Simulation summary

Formula; System; Functional; Remark; Result
a shorted capacitor of polar (Pca21) ZrO2 (111) between Ru(0001) electrodes; 6 cation planes thick, hcp Ru strained to fit the film, abrupt single-domain model, polarization counted from cubic fluorite, with 1/2 O removed for each outermost cation at its top interface, polarized away from the top interface; TASK on r²SCAN+rVV10 geometries; not checked against measurements; E⊥ in the film (normal to the film plane, negative if opposing P) 2.9 MV/cm
shorted metal/ferroelectric/metal capacitor with P4mm BaTiO3 (001) on SrO-ended SrRuO3(001) (bottom) and under SrO-ended SrMoO3(001) (top); 17 cation planes thick, ending in TiO2, cubic perovskite SrRuO3 and cubic perovskite SrMoO3 strained to fit the film, abrupt single-domain model, polarized away from the top interface, reached by spontaneous reversal from the opposite polarity; PBEsol on r²SCAN+rVV10 geometries; "not checked against measurements; sensitive to the k-mesh; sensitive to spin; a band edge is near the Fermi level in r2SCAN+rVV10, so carriers may spill into the film"; E⊥ in the film (normal to the film plane, negative if opposing P) -0.7 MV/cm
(0001)-oriented wurtzite Al0.67Sc0.33N between shorted (111)-oriented platinum electrodes; 8 cation planes thick, ordered alloy with zigzag chains of the rarer cation, fcc Pt strained to fit the film, abrupt single-domain model, with Sc in place of all the outermost cations at its top interface, polarized away from the top interface; RPBE on r²SCAN+rVV10 geometries; not checked against measurements; E⊥ in the film (normal to the film plane, negative if opposing P) -1.0 MV/cm
MFM capacitor at V = 0 (film: Pca21 HfO2 (001), both electrodes: TiN (111) with Ti termination); 8 cation planes thick, rock-salt TiN strained to fit the film, abrupt single-domain model, polarization counted from cubic fluorite, with 1/2 O added for each outermost cation at its top interface, polarized away from the top interface; RPBE on r²SCAN+rVV10 geometries; not checked against measurements; E⊥ in the film (normal to the film plane, negative if opposing P) 1.9 MV/cm
(111)-oriented polar orthorhombic Hf0.5Zr0.5O2 (space group Pca2_1) between short-circuited (0001)-oriented ruthenium electrodes; 6 cation planes thick, ordered alloy, hcp Ru strained to fit the film, single domain, polarization counted from cubic fluorite, with Ga in place of all the outermost cations and 1/2 O removed for each outermost cation at its top interface, polarized away from the top interface; r²SCAN+rVV10; not checked against measurements; E⊥ in the film (normal to the film plane, negative if opposing P) -1.3 MV/cm
shorted capacitor of tetragonal (P4mm) PbZr0.5Ti0.5O3 (001) between Ru(0001) electrodes; 11 cation planes thick, ending in PbO, ordered alloy, hcp Ru strained to fit the film, single domain; RPBE on r²SCAN+rVV10 geometries; "not checked against measurements; an interface reacted"; E⊥ in the film (normal to the film plane, negative if opposing P) 2.7 MV/cm
shorted MFM capacitor with a Pca21 Hf0.5Zr0.5O2(001) ferroelectric layer and LaNiO3(001) electrodes (NiO2 termination); 8 cation planes thick, ordered alloy, cubic perovskite LaNiO3 strained to fit the film, abrupt single-domain model, polarization counted from cubic fluorite; LDA on r²SCAN+rVV10 geometries; "not checked against measurements; the electrode is strained by up to 6.2%; an electrode reconstructed; a band edge is near the Fermi level in r2SCAN+rVV10, so carriers may spill into the film"; E⊥ in the film (normal to the film plane, negative if opposing P) 0.0 MV/cm
(0001)-oriented WZ GaN between two shorted LaNiO3(001) electrodes terminated by LaO planes; 8 cation planes thick, cubic perovskite LaNiO3 strained to fit the film, single domain; PBEsol on r²SCAN+rVV10 geometries; "not checked against measurements; an electrode reconstructed; an interface reacted"; E⊥ in the film (normal to the film plane, negative if opposing P) -4.9 MV/cm
a shorted capacitor of polar (Pca21) Hf0.5Zr0.5O2 (001) between Ti-ended TiN(111) electrodes; 8 cation planes thick, ordered alloy, rock-salt TiN strained to fit the film, abrupt single-domain model, polarization counted from cubic fluorite, with Mo in place of the metal of the electrode's first plane at its top interface, polarized away from the top interface; LDA on r²SCAN+rVV10 geometries; "not checked against measurements; the film became distorted at an interface"; E⊥ in the film (normal to the film plane, negative if opposing P) -4.6 MV/cm
short-circuit capacitor model of (001) ZrO2 in the monoclinic P21/c structure, contacted on both sides by TaN(111) with Ta termination; 8 cation planes thick, clamped to the polar phase's lattice, twofold axis a along the polar phase's long axis, rock-salt TaN strained to fit the film, abrupt single-domain model; RPBE on r²SCAN+rVV10 geometries; "not checked against measurements; a band edge may be pinned at the Fermi level"; out-of-plane E-field magnitude inside the film 0.0 MV/cm
a shorted capacitor of polar (Pca21) HfO2 (001) between Mo(110) electrodes; 8 cation planes thick, bcc Mo strained to fit the film, abrupt single-domain model, polarization counted from cubic fluorite, with 1/2 O added and 1/2 H added for each outermost cation at its top interface, polarized toward the top interface; RPBE on r²SCAN+rVV10 geometries; not checked against measurements; E⊥ in the film (normal to the film plane, negative if opposing P) -0.6 MV/cm
MFM capacitor at V = 0 (film: Pca21 ZrO2 (001), both electrodes: ZrN (111) with Zr termination); 8 cation planes thick, rock-salt ZrN strained to fit the film, abrupt single-domain model, polarization counted from cubic fluorite; LDA on r²SCAN+rVV10 geometries; "not checked against measurements; the electrode is strained by up to 6.2%; a band edge is near the Fermi level in r2SCAN+rVV10, so carriers may spill into the film"; E⊥ in the film (normal to the film plane, negative if opposing P) -2.7 MV/cm
(001)-oriented polar orthorhombic Hf0.5Zr0.5O2 (space group Pca2_1) between short-circuited (110)-oriented tungsten electrodes; 8 cation planes thick, ordered alloy, bcc W strained to fit the film, abrupt single-domain model, polarization counted from cubic fluorite, with 1/2 F added for each outermost cation at its top interface, polarized toward the top interface; r²SCAN+rVV10; not checked against measurements; E⊥ in the film (normal to the film plane, negative if opposing P) 3.2 MV/cm
shorted capacitor of polar (Pca21) ZrO2 (001) on Ti-ended TiN(111) and under Mo(110); 8 cation planes thick, rock-salt TiN and bcc Mo strained to fit the film, abrupt single-domain model, polarization counted from cubic fluorite, polarized away from the top interface; LDA on r²SCAN+rVV10 geometries; "not checked against measurements; a band edge is near the Fermi level in r2SCAN+rVV10, so carriers may spill into the film"; E⊥ in the film (normal to the film plane, negative if opposing P) -5.0 MV/cm
(0001)-oriented wurtzite Al0.67Sc0.33N between shorted (110)-oriented molybdenum electrodes; 8 cation planes thick, ordered alloy with zigzag chains of the rarer cation, bcc Mo strained to fit the film, abrupt single-domain model, with Sc in place of all the outermost cations at its top interface, polarized toward the top interface; RPBE on r²SCAN+rVV10 geometries; not checked against measurements; E⊥ in the film (normal to the film plane, negative if opposing P) 6.7 MV/cm